SiO2 on 4H-SiC(11-20), Si atom (bonded to 3 O at 1.60 to 1.85 Å and 1 C at 1.88 Å; 2.5 Å from the defect's centre; 1.0 Å into the amorphous SiO2 from the interface) at an O vacancy (charge +2; 1.7 Å into the amorphous SiO2 from the interface) in a stack / HSE06 (remark: one small model of the interface; a bond of the stack has broken) / intrinsic-atomic-orbital (IAO) charge of Si (ground state): 1.62 e
HfO2/SiO2 on Si0.5Ge0.5(001) strained to Si, Si atom (bonded to 1 O at 1.65 Å, 1 Cl at 2.07 Å, 1 Si at 2.31 Å and 1 Ge at 2.32 Å; bonded to the added Cl; 0.8 Å into the Si0.5Ge0.5 from the Si0.5Ge0.5/SiO2 interface at the channel's upper face) at a Si dangling bond (backed by one Ge, one O and one Si) with added Cl (charge 0; 0.2 Å into the Si0.5Ge0.5 from the Si0.5Ge0.5/SiO2 interface at the channel's upper face) in a stack / HSE06 (remark: one small model of the interface; the alloy is an ordered stand-in) / intrinsic-atomic-orbital (IAO) charge of Si (ground state): 0.85 e